First-principles data

When the reaction WOCl4* → WOCl3* + Cl* on Si-terminated tetragonal WSi2(112) precovered with 7.2 H per nm² (1.24 nm² cell) is calculated with r2SCAN+rVV10//rev-vdW-DF2 (remark: the same calculation in rev-vdW-DF2 missed its lab check on clean surfaces' barriers; the layer rearranges into a higher form than its reference, and a lower one may exist; DFT didn't follow the whole path), the forward barrier E_a,fwd, referenced to the adsorbed reactant is 0.74 eV.
When the step HCOOH* → CHOH* + O* on DMPD-precovered Ru(10-15) (1.2 DMPD/nm²) (1.69 nm² cell, dmpd: 2,4-dimethylpentadienyl) is calculated with optB88-vdW//rev-vdW-DF2 (remark: the same calculation in rev-vdW-DF2 missed its lab check on clean surfaces' barriers), the forward barrier E_a,fwd, referenced to the adsorbed reactant is 0.83 eV and the transition-state energy relative to the separately adsorbed products is 1.51 eV.
When the loss of one H atom from adsorbed CH₃CH₂OH to the Ir(111) surface, leaving CH₂CH₂OH* and H*, at a chlorine precoverage of 7.8 atoms per nm² (supercell area of 1.03 nm²) is calculated with optB88-vdW//rev-vdW-DF2 (remark: the same calculation in rev-vdW-DF2 missed its lab check on clean surfaces' barriers; the layer rearranges into a higher form than its reference, and a lower one may exist; the barrier may be too high, as the path starts above the reactants' lowest state; the search may have missed a lower arrangement of the layer), the forward barrier E_a,fwd, referenced to the adsorbed reactant is 1.49 eV and the transition-state energy relative to the separately adsorbed products is 0.53 eV.
When the reaction Si3H8* → SiH3SiH2SiH2* + H* on Si-terminated CoSi2(111) precovered with 3.4 acac per nm² (1.49 nm² cell, acac: acetylacetonate) is calculated with RPBE//rev-vdW-DF2 (remark: the layer has a lower arrangement that the search missed; the reactant is unbound in this method, so this means little), the forward barrier E_a,fwd, referenced to the adsorbed reactant is 2.52 eV.
When Ti–CH₃CH(CH₃)O bond scission in surface-bound Ti(CH₃CH(CH₃)O)4, yielding Ti(CH₃CH(CH₃)O)3* and CH₃CH(CH₃)O*, on the Si-terminated (111) facet of C54-phase TiSi₂ with 13.2 coadsorbed H atoms per nm² (supercell area of 1.82 nm²) is calculated with r2SCAN+rVV10//rev-vdW-DF2 (remark: the same calculation in rev-vdW-DF2 missed its lab check on clean surfaces' barriers; the surface itself rearranges; the layer has a lower arrangement that the search missed; the saddle has no imaginary mode on a rigid slab; the search may have missed a lower arrangement of the layer; may include a further rebuilding of the surface), the forward barrier E_a,fwd, referenced to the adsorbed reactant is 1.45 eV.
When the OH* → H* + O* step on Si-terminated Mo₃Si(110) carrying a preadsorbed oxygen density of 17.7 per nm² (supercell area of 1.35 nm²) is calculated with rev-vdW-DF2 (remark: this method missed its lab check on clean surfaces' barriers; the surface itself rearranges; the layer rearranges into a lower form than its reference; the layer has a lower arrangement that the search missed; the barrier may be too high, as the path starts above the reactants' lowest state; counts from the reactant's rearranged layer; the top may be too high, as its layer is in a higher form than the reactant's; may include a further rebuilding of the surface), the forward barrier E_a,fwd, referenced to the adsorbed reactant is 2.81 eV.
We ran r2SCAN+rVV10//rev-vdW-DF2 on acac* → CH₃C(O)CHC(CH₂)O* + H* on the Rh(100) surface (acac: acetylacetonate) (remark: the same calculation in rev-vdW-DF2 missed its lab check) and found that its forward barrier E_a,fwd, referenced to the adsorbed reactant is 0.18 eV.
We ran rev-vdW-DF2 on CHCHC* dissociating to CHC* + CH* on Al/Cu-terminated θ-CuAl₂ (101) (remark: this method missed its lab check) and found that its forward barrier E_a,fwd, referenced to the adsorbed reactant is 1.50 eV.
When the splitting of surface-bound CH₂CCHC(CH₂)OH into surface-bound CH₂CCHC(CH₂)O and one hydrogen adatom on the nickel/silicon-terminated (010) face of NiSi (b the shortest axis, c the longest) is calculated with r2SCAN+rVV10//rev-vdW-DF2 (remark: the same calculation in rev-vdW-DF2 missed its lab check), the forward barrier E_a,fwd, referenced to the adsorbed reactant is 0.57 eV and the E_TS − E(gas-phase reactant) is -3.42 eV.
We ran RPBE//rev-vdW-DF2 on the reaction Co(CO)4* → Co(CO)3* + CO* on Co/Si-terminated CoSi(100) precovered with 2.6 N(CH3)2 per nm² (1.17 nm² cell) (remark: an adsorbed state may be short-lived; it may split as it lands; the barrier may be too high, as the path starts above the reactants' lowest state; the saddle is mainly another motion than the bond's breaking) and found that its forward barrier E_a,fwd, referenced to the adsorbed reactant is 0.77 eV.
When CNH₂* → CNH* + H* on the Al-terminated NiAl(100) surface is calculated with r2SCAN+rVV10//rev-vdW-DF2 (remark: the same calculation in rev-vdW-DF2 missed its lab check), the forward barrier E_a,fwd, referenced to the adsorbed reactant is 1.14 eV.
We ran optB88-vdW//rev-vdW-DF2 on bond scission in Mo(NH₃)P(PF₃)₃* to give MoP(PF₃)₃* and NH₃* on a β-Mo₂N(001) slab terminated by Mo and N atoms (remark: the same calculation in rev-vdW-DF2 missed its lab check) and found that its forward barrier E_a,fwd, referenced to the adsorbed reactant is 0.18 eV.
We ran optB88-vdW//rev-vdW-DF2 on the reaction MoO2Br2* → MoOBr2* + O* on Si-terminated tetragonal MoSi2(112) precovered with 7.3 H per nm² (1.24 nm² cell) (remark: the same calculation in rev-vdW-DF2 missed its lab check on clean surfaces' barriers; the surface itself rearranges; the layer rearranges into a higher form than its reference, and a lower one may exist) and found that its forward barrier E_a,fwd, referenced to the adsorbed reactant is 0.62 eV, its E_TS − E(gas-phase reactant) is -2.30 eV and its change in apparent activation energy relative to the clean surface, both measured from the gas phase is 0.44 eV.
When decomposition of Zr(CH₃)Br₃* to ZrBr₃* + CH₃* on D0₂₃-structured (I4/mmm) ZrAl₃(110) with Al termination is calculated with r2SCAN+rVV10//rev-vdW-DF2 (remark: the same calculation in rev-vdW-DF2 missed its lab check; the saddle has no imaginary mode on a rigid slab), the forward barrier E_a,fwd, referenced to the adsorbed reactant is 0.69 eV.
We ran r2SCAN+rVV10//rev-vdW-DF2 on SiHCl₃* → SiCl₃* + H* on the Si-terminated NbSi₂(10-12) surface with 3.9 CH₃O/nm² preadsorbed (supercell area of 1.53 nm²) (remark: the same calculation in rev-vdW-DF2 missed its lab check on clean surfaces' barriers; it may split as it lands; the saddle is mainly another motion than the bond's breaking) and found that its forward barrier E_a,fwd, referenced to the adsorbed reactant is 0.31 eV.
We ran RPBE//rev-vdW-DF2 on the reaction ScCp3* → ScCp2* + (Cp)* on Al/Sc-terminated Al3Sc(111) precovered with 10.3 Sc per nm² (2.03 nm² cell) (remark: an adsorbed state may be short-lived; it may split as it lands; the program warned about an electronic state; only an estimate, as no saddle converged) and found that its forward barrier E_a,fwd, referenced to the adsorbed reactant is 0.01 eV.